Q: What does PET-OMat-S (machine-learned potential) give for tetragonal intermetallic Hf5Ta3V4 (I4mm)?
A: The maximum zone-centre vibrational frequency of the computational cell is 252.6 cm-1 and the mixing enthalpy with respect to P4/nmm Ta2V and P4/nmm Hf2V is 57.05 meV per atom.

Task: estimate the r2SCAN meta-GGA result for trigonal SrHfP2O8 (P-3).
Answer: average volume per atom 13.8 Å3/atom

Task: estimate the r2SCAN+D3(BJ) result for Sr2HfTe4 (Pbam).
Answer: hole effective mass mh* harmonically averaged over directions 0.395 m₀

Task: estimate the DFT (PBEsol) result for monoclinic Rb2Na4Ag2S3O (Pm) (remark: doubtful: it relaxed to a cell whose proportions differ from the given one's by over 8%).
Answer: bulk modulus 17 GPa

Q: What does vdW-DF3-opt2 give for trigonal ordered TiS0.4Se1.2Te0.4 (P3m1) (under biaxial strain of -1% in the (0001) plane)?
A: The average volume per atom is 21.7 Å3/atom.

Q: What does r2SCAN meta-GGA give for orthorhombic ordered Sn0.6Si0.4 (Imm2) (ε_[010] = -1%, uniaxial)?
A: The lowest ω_opt(Γ) (< 0 if imaginary) is 39.34 cm-1.

Task: estimate the DFT (PBEsol) result for tetragonal intermetallic Nb3IrNi2 (P4/mmm) (in the Nb3IrPt2 lattice).
Answer: density of electronic states g(E) within roughly 0.2 eV on either side of the Fermi level 1.020 states/eV per atom

Q: What does SevenNet-0 (machine-learned potential) give for monoclinic potassium palladium oxide K2PdO3 (C2/m)?
A: The average volume per atom is 14.9 Å3/atom.

Task: estimate the PET-OMat-S+D3(BJ) (machine-learned potential) result for rhombohedral ordered AlP0.5As0.5 (R3m).
Answer: Hill-averaged shear modulus GH 42.48 GPa, VRH-averaged elastic modulus E 108.5 GPa, elastic constant C11 146.6 GPa, elastic constant C12 53.76 GPa, elastic constant C13 43.88 GPa and elastic constant C33 155.6 GPa

Task: estimate the r2SCAN meta-GGA result for rhombohedral potassium lutetium iron sulfide KLu2FeS6 (R-3).
Answer: ΔHf -1.28 eV per atom

Task: estimate the EAM (force field) result for L12 Ni3Al (ε_biax = +1.6% in the (001) plane, all other strains zero).
Answer: total energy per atom referenced to zero strain 7.161 meV per atom and average in-plane normal stress (+ tensile, − compressive) 6.353 GPa

Q: What does HSE06 hybrid DFT give for monoclinic Hf2Zr4B3C (C2)?
A: The calculated band gap is 0.00 eV.

Task: estimate the HSE06 hybrid DFT result for rhombohedral hafnium tin nitride Hf2SnN (R3m).
Answer: calculated band gap 0.00 eV

Q: What does HSE06 hybrid DFT give for monoclinic tungsten titanium carbide WTi2C3 (Cm)?
A: The calculated band gap is 0.00 eV.

Task: estimate the r2SCAN meta-GGA result for orthorhombic ZnBe4S2Se3 (Imm2).
Answer: mass per unit volume 3.916 g cm⁻³, mean nearest-neighbor separation 2.207 angstrom, lattice constant a 3.629 angstrom, cell length b 3.629 angstrom, c-axis lattice parameter 25.92 angstrom and avg. NN distance at the Zn site (4 neighbors) 2.400 angstrom

Task: estimate the HSE06 hybrid DFT result for TiAgCu (I4mm) (on the lattice of ZrAgCu).
Answer: density of electronic states g(E) within roughly 0.2 eV on either side of the Fermi level 0.388 states/eV per atom, spin polarisation of the electronic states near the Fermi level 21.59 % and largest single-site spin moment (m_max) 0.774 Bohr magnetons